First-principles data

Cs$_2$PSe$_5$ [P$\bar{1}$, #2] by r2SCAN+rVV10 -> calculated band gap 1.72 eV